First-principles data

CaCr6S8 [R-3] was studied in DFT-r2SCAN, where its average Bader volume per Ca atom equals 14.7 Å3, its average Bader volume per Cr atom equals 10.5 Å3 and its average Bader volume per S atom equals 24.6 Å3.
La2Zn2Sn [Cmmm] was studied in DFT-r2SCAN, where its L* value equals 76, its CIELAB red-green coordinate a* equals 1, its b* coordinate in CIELAB colour space equals -2 and its CIELAB chroma C* equals 2.
YZnSi [P63/mmc] was studied in DFT-r2SCAN, where its real dielectric function ε1(633 nm) equals 5.9 and its optical dielectric constant (imaginary part, 633 nm) equals 20.
Sc7Fe2Se2 [Imm2] was studied in DFT-r2SCAN, where its Sc 3d orbital occupancy per atom equals 1.9, its occupied Sc 3d band center relative to the Fermi level equals -1.47 eV, its Fe 3d orbital occupancy per atom equals 6.9, its occupied Fe 3d band center relative to the Fermi level equals -2.01 eV, its Se 4p orbital occupancy per atom equals 4.8 and its occupied Se 4p band center relative to the Fermi level equals -4.74 eV.
trigonal PuNiLaO6 [#163] was studied in DFT-HSE06, where its largest sphere-integrated Ni moment magnitude equals 1.70 μB, its largest sphere-integrated Pu moment magnitude equals 1.34 μB and its largest sphere-integrated O moment magnitude equals 0.14 μB.
Within DFT-r2SCAN, monoclinic Ga2In5Mg12 [#12] is found to have an indium 5s density of states at the Fermi energy per eV per indium atom of 0.097, an indium 5p density of states at the Fermi energy per eV per indium atom of 0.45, a gallium 4s density of states at the Fermi energy per eV per gallium atom of 0.062 and a gallium 4p density of states at the Fermi energy per eV per gallium atom of 0.44.
Within r²SCAN+rVV10 shifted to the HSE06 gap, tetragonal CoK5O2Se [#123] is found to have a n(E ⊥ c) at 589 nm of 2.01 and a n (E ∥ c, λ = 589 nm) of 1.80.
TlAgMnI4 [I-4] was studied in r²SCAN+U+rVV10, where its in-plane (ab) hole effective mass equals 3.1 m_e and its effective mass of holes in the c direction equals 29 m_e.